Simulation summary

- FeNi4Zn3 (P4/mmm), Ag substituting for Ni (next to 4 Fe, 4 Ni and 4 Zn), 12.5% Ag: PBEsol density of states within about 0.4 eV of the Fermi energy 0.537 states/eV per atom, spin polarization near E_F -28.67 %, net magnetic moment of the simulation cell (spin only) 6.436 Bohr magnetons, max. atomic spin moment m_s 2.675 Bohr magnetons
- IrAlO4 (I4_1md, no. 109): r2SCAN density of states within about 0.4 eV of the Fermi energy 0.296 states/eV per atom
- RuCo2PtSi2 (P4mm, no. 99): r2SCAN density of states within about 0.4 eV of the Fermi energy 0.602 states/eV per atom, spin polarization near E_F -9.92 %, max. atomic spin moment m_s 1.013 Bohr magnetons
- Ge4Si11C (Cm, no. 8), point defect V_{Si}^0 (site 7 of 11), 32-atom cell: HSE06 density of states within about 0.4 eV of the Fermi energy 0.110 states/eV per atom
- Hf2TaS5Te (P3m1, no. 156), point defect Ti_{Hf} (6-fold site), 1 in 8: HSE06+D3(BJ) (remark: doubtful) density of states within about 0.4 eV of the Fermi energy 0.273 states/eV per atom
- CoAuCu4Sn6 (C2/m): HSE06 density of states within about 0.4 eV of the Fermi energy 0.297 states/eV per atom
- Zr2Ir3PtSi4 (P-4m2), neutral Ir vacancy (5-fold site), 40-atom cell: HSE06 density of states within about 0.4 eV of the Fermi energy 0.258 states/eV per atom
- ScHfPt (Pnma, no. 62), point defect Sc_{Pt}^0, 24-atom cell: HSE06 density of states within about 0.4 eV of the Fermi energy 0.563 states/eV per atom
- HfMo3Se2Te6 (P3m1, no. 156), point defect Br_{Te} (site 6 of 6), 1 in 24: OFR2 density of states within about 0.4 eV of the Fermi energy 0.231 states/eV per atom
- WAl5 (P6_322, no. 182), point defect Mg_{W}, 1 in 8: r2SCAN+SOC density of states within about 0.4 eV of the Fermi energy 0.255 states/eV per atom
- Sc3Co2RhPt6 (C2/m, no. 12): PBEsol density of states within about 0.4 eV of the Fermi energy 0.896 states/eV per atom, spin polarization near E_F -36.37 %, Voigt–Reuss–Hill shear modulus 101.6 GPa, Young's modulus (Voigt–Reuss–Hill average) 261.2 GPa, frequency of the highest optical mode at Γ in the computed cell 275.0 cm-1, max. atomic spin moment m_s 1.545 Bohr magnetons
- TaPt3Se6Te2 (P3m1, no. 156): r2SCAN+D3(BJ) density of states within about 0.4 eV of the Fermi energy 0.341 states/eV per atom
- SrIrZnO5 (C2/c, no. 15): HSE06 density of states within about 0.4 eV of the Fermi energy 0.006 states/eV per atom, max. atomic spin moment m_s 1.369 Bohr magnetons
- vanadium (V) (Im-3m, no. 229), point defect Ge_{V}, 1 in 32: r2SCAN density of states within about 0.4 eV of the Fermi energy 1.466 states/eV per atom
- La5Rh2Au (Fmmm): PBEsol density of states within about 0.4 eV of the Fermi energy 1.087 states/eV per atom
- Y2PtZn5 (P21/m): HSE06 density of states within about 0.4 eV of the Fermi energy 0.407 states/eV per atom